Calculated properties

| Compound | Space group | System | Functional | Result |
|---|---|---|---|---|
| wurtzite GaN | P63mc | bands: r2scan, direction: fastest, kelvin: 300, field: 300, length: 50 | Monte Carlo on r2SCAN's valleys | electron ⟨v⟩ over the first 50 nm travelled at F = 300 kV/cm 4.07 10⁷ cm/s; electron drift mobility in the field direction from Monte Carlo simulation 2400 cm²/Vs |
| zircon-type LuVO4 | I41/amd | - | ensemble Monte Carlo (on r2SCAN's valleys corrected by HSE06) | electron ⟨v⟩ over the first 50 nm travelled at F = 300 kV/cm 0.547 10⁷ cm/s; electron drift velocity at 300 kV/cm 0.55 10⁷ cm/s |
| α-Ga₄GeO₈ | - | - | ensemble Monte Carlo (on r2SCAN's valleys corrected by HSE06) | electron ⟨v⟩ over the first 50 nm travelled at F = 300 kV/cm 1.97 10⁷ cm/s; electron drift velocity at 300 kV/cm 2.07 10⁷ cm/s |